Calculated properties

Task: estimate the optB88-vdW//r2SCAN+rVV10 result for tris(acetylacetonato)ruthenium adsorbed on a full inhibitor layer of acetic acid (bound by AcOH + OH* → C2H3O2* + H2O; 3.4 per nm²), less one molecule per cell, on a-SiO2 with a surface OH coverage of 4.1 per nm² (1.45 nm² cell) (remark: not checked against measurements; crowded by its periodic images; one patch of a glass that a learned potential made; the slab has a lower form).
Answer: adsorption energy for molecular (undissociated) adsorption, negative if favourable -1.61 eV